With SCAN+rVV10, we obtain for KH$_2$I (P2$_1$/m) an effective mass of electrons of 0.48 m_e.

With r2SCAN+D3(BJ), we obtain for CoZnI$_3$Br (P1) (remark: doubtful) an effective mass of electrons of 4.63 m_e.

Calculations on Zn$_3$SeTe$_2$ (Imm2) with WC yield an effective mass of electrons of 0.08 m_e.

With TASK, we obtain for ZnHfO$_3$ (R-3) an effective mass of electrons of 1.72 m_e.

Calculations on NaScAg$_2$Cl$_6$ (R3) with rev-vdW-DF2 (remark: doubtful) yield an effective mass of electrons of 2.56 m_e.

Calculations on CsRb$_2$I$_3$ (P-3m1) with DFT-LDA yield an effective mass of electrons of 0.29 m_e.

Calculations on CdZn$_4$Se$_4$Te (Cm) with r²SCAN yield an effective mass of electrons of 0.11 m_e.

With r2SCAN+SOC, we obtain for Fr$_2$LuAgI$_6$ (Fm-3m) an effective mass of electrons of 0.24 m_e.

Calculations on Ca$_2$SCl$_2$ (P-3m1) with r2SCAN+rVV10 yield an effective mass of electrons of 0.65 m_e.

Calculations on Ca4SeTe3 (Cmmm) with GGA-PBEsol (remark: doubtful) yield an effective mass of electrons of 0.34 m_e.

Calculations on B$_2$Al$_2$P$_3$As (P3m1) with DFT-LDA yield an effective mass of electrons of 0.28 m_e.

Calculations on Rb$_2$NaAlH$_6$ (Fm-3m) with DFT-LDA yield an effective mass of electrons of 0.37 m_e.

With r²SCAN, we obtain for PbGeO4 (P21/c) (remark: doubtful: the gap is so narrow that the bands may be inverted) an effective mass of electrons of 0.19 m_e.

Calculations on MgCd$_3$SeS$_3$ (Amm2) with BEEF-vdW yield an effective mass of electrons of 0.15 m_e.

With GLLB-SC, we obtain for BaSrTe$_2$ (R3m) an effective mass of electrons of 0.50 m_e.

With GGA-PBEsol, we obtain for CuAl$_3$P$_2$Se$_2$ (P-4m2) an effective mass of electrons of 0.40 m_e.

Calculations on Cs$_2$HfBr$_2$I$_4$ (C2/m) with GGA-PBEsol (remark: doubtful) yield an effective mass of electrons of 0.99 m_e.

With GGA-PBEsol, we obtain for Cd$_4$MgTe$_5$ (R3m) an effective mass of electrons of 0.08 m_e.

Calculations on Mg5VO6 (C2/m) with vdW-DF2 yield an effective mass of electrons of 0.36 m_e.

With GGA-PBEsol, we obtain for BeZn$_5$S$_4$Se$_2$ (P3m1) an effective mass of electrons of 0.17 m_e.

With GGA-PBEsol, we obtain for Sr$_2$Zn$_2$OSe$_2$F$_2$ (I4/mmm) an effective mass of electrons of 0.34 m_e.

With AM05, we obtain for LaAlSeS (Pm) (remark: doubtful) an effective mass of electrons of 0.70 m_e.

Calculations on BiAsSe$_3$ (R3m) with rVV10 (remark: doubtful: the gap is so narrow that the bands may be inverted) yield an effective mass of electrons of 0.39 m_e.

Calculations on Rb$_2$BeO$_2$ (I4/mmm) with BEEF-vdW yield an effective mass of electrons of 0.46 m_e.

Calculations on GeSn$_2$S$_3$Se$_3$ (R3) with r2SCAN+D3(BJ) yield an effective mass of electrons of 0.37 m_e.

Calculations on Hg2Zn2S3Se (P3m1) with r²SCAN (remark: doubtful: the gap is so narrow that the bands may be inverted) yield an effective mass of electrons of 0.06 m_e.

With r2SCAN+SOC, we obtain for CsRbThGeS$_4$ (P2/m) an effective mass of electrons of 0.72 m_e.

With HSE, we obtain for Ga2AlAsSb2 (Imm2) (remark: doubtful) an effective mass of electrons of 0.07 m_e.

Calculations on Zn$_2$Cd$_2$SSe$_2$Te (Amm2) with BEEF-vdW yield an effective mass of electrons of 0.07 m_e.

Calculations on RbKNb$_2$O$_6$ (I4mm) with TM (remark: doubtful) yield an effective mass of electrons of 0.42 m_e.

Calculations on Cs$_5$NaH$_4$F$_2$ (Cmmm) with r²SCAN yield an effective mass of electrons of 1.02 m_e.

With mBEEF, we obtain for Pb2MgSSe2 (Imm2) an effective mass of electrons of 0.26 m_e.